Calculated properties

## [Ga(C$_{3}$H$_{4}$N$_{2}$)$_{2}$(H$_{2}$O)$_{4}$]³⁺ complex in water, octahedral, singlet, ligand bound by 2 ring N, protonated at ring N ×2; ligand, in any protonation state: pyrazole
B3LYP-D4/C-PCM with no outer waters results
distance from the Ga center to the ligand's coordinated ring nitrogen: 2.001 Å
shortest Ga–O$_{w}$ bond distance: 2.016 Å
length of the longest gallium–water bond: 2.044 Å